Calculated properties

formula, symmetry, case, functional, remark, result
Ta-Rh compound Ta2Rh3, Fdd2, "neutral O interstitial defect, supercell of 30 atoms, under rhodium-rich conditions", HSE06, doubtful: it includes the strain energy of another functional's geometry, defect formation enthalpy ΔH_f -1.5 eV
Sc-Ru-Co compound Sc3Ru2Co, C2/m, "Fe substitutional on Ru, 1 out of 8", PBEsol, -, "near-Fermi-level density of states (DOS, window half-width ≈ 0.4 eV) 0.845 states/eV per atom; electron spin polarization in an energy window around E_F -19.37 %; net magnetic moment of the simulation cell (spin only) 1.85 Bohr magnetons; largest local magnetic moment (spin contribution) 1.661 Bohr magnetons"